DFT results

triclinic Hf₅Mg₂O₁₂ (space group P1̄) was studied in HSE06, where its E_form equals -3.4 eV per atom. Within HSEsol, orthorhombic Hf₂N₂Te (space group Immm) is found to have an E_form of -1.6 eV per atom. monoclinic PtNaAsS₂ (space group P2₁) was studied in rev-vdW-DF2, where its E_form equals -0.7 eV per atom. Within r2SCAN, monoclinic GaRbCs₂O₃ (space group C2/m) is found to have an E_form of -1.7 eV per atom. hexagonal IrRe (space group P6̄m2) was studied in r2SCAN, where its E_form equals -0.2 eV per atom. monoclinic Y₃SrSi₄ (space group P2₁/m) was studied in r2SCAN, where its E_form equals -0.8 eV per atom. trigonal Cd₃₀Hg₄Te (space group P3) was studied in r²SCAN+rVV10, where its E_form equals 0.0 eV per atom. tetragonal Hf₂GaAsS₂ (space group P4̄m2) was studied in r2SCAN, where its E_form equals -1.3 eV per atom. Within r2SCAN, Sc3ZrN (space group R-3m) is found to have an E_form of -0.9 eV per atom. Within HSE06, hexagonal Be₂Sr₂O₃Te (space group P6̄) is found to have an E_form of -2.6 eV per atom. antiperovskite RhFe₃N (space group Pm3̄m) was studied in r2SCAN, where its E_form equals -0.1 eV per atom. Within r²SCAN+rVV10, triclinic MgAl₆TcSi₁₆O₄₈ (space group P1) is found to have an E_form of -2.8 eV per atom. Within r2SCAN, monoclinic TiDy₁₀Si₉O₃₄ (space group Cm) is found to have an E_form of -3.5 eV per atom. tetragonal BeY₂C₂ (space group I4/mmm) was studied in r²SCAN+rVV10, where its E_form equals -0.4 eV per atom. Within r²SCAN+U+rVV10, triclinic NiCuTeSe₃O₁₀ (space group P1) is found to have an E_form of -0.9 eV per atom. monoclinic WV₇Ta₇PoO₄₀ (space group Cm) was studied in r²SCANh, where its E_form equals -2.7 eV per atom. Within r²SCAN+rVV10, orthorhombic HgAg₂SI₂ (space group Cmc2₁) is found to have an E_form of -0.3 eV per atom. monoclinic CdNa₂SiSe₄ (space group Pc) was studied in r2SCAN, where its E_form equals -0.9 eV per atom. Within r2SCAN, monoclinic Au₁₄Zr₃₂C₁₆PS (space group P2₁/m) is found to have an E_form of -0.8 eV per atom. triclinic Co₆O₁₂H₅ (space group P1̄) was studied in r²SCAN+U, where its E_form equals -1.1 eV per atom. rhombohedral Ta₄Zr₄C₇ (space group R3m) (no spin) was studied in r2SCAN, where its E_form equals -0.9 eV per atom. trigonal Ga₃Co₂ (space group P3̄m1) was studied in r2SCAN, where its E_form equals -0.2 eV per atom. Within r²SCAN+D4, rhombohedral Ta₄Se₉ (space group R3m) is found to have an E_form of -0.8 eV per atom. Within r2SCAN, tetragonal BaZnO₄ (space group I4̄2d) is found to have an E_form of -1.4 eV per atom. Within r²SCANh, triclinic CrIn₁₄Ge₆S₂₈ (space group P1̄) is found to have an E_form of -0.6 eV per atom. Within HSE06, monoclinic KNaTiO₄ (space group C2/c) is found to have an E_form of -2.1 eV per atom. monoclinic AlMg₂CuTe₄ (space group Pc) was studied in r²SCAN+rVV10, where its E_form equals -0.7 eV per atom. KPb14RuO16 (space group P4mm) was studied in r²SCAN+rVV10, where its E_form equals -1.2 eV per atom. triclinic CrLiF₆ (space group P1̄) was studied in r²SCAN+U+rVV10, where its E_form equals -2.5 eV per atom. cubic FeSi₆₄ (space group P4̄3m) was studied in r2SCAN, where its E_form equals 0.0 eV per atom. Within r²SCAN+rVV10, CaLu2ZrSeS5 (space group P1) is found to have an E_form of -2.1 eV per atom. Within r²SCAN+U, La8Mo8O35 (space group P-1) is found to have an E_form of -2.8 eV per atom.